Calculations on Ir growth on Ir(100) by thermal ALD with sequential exposures to Ir(hexafluoroacetylacetonate)(CO)2 and HCOOH (doses: 10 Pa for 2 s then 100 Pa for 10 s, with 5 s purges, hfac: hexafluoroacetylacetonate) with a mean-field microkinetic model on r2SCAN+rVV10//rev-vdW-DF2 (worse than guessing on published processes) (remark: this model missed its lab check; the model has no sink for the precursor's carbon, so any that stays limits growth; no growth of Ir, with solid C favoured; that may be false, as this functional puts deposition too far uphill) yield a net growth per cycle (GPC) of Ir at 100 °C of 0.00 atoms/nm², a net growth per cycle (GPC) of Ir at 200 °C of 0.00 atoms/nm² and a net growth per cycle (GPC) of Ir at 300 °C of 0.00 atoms/nm².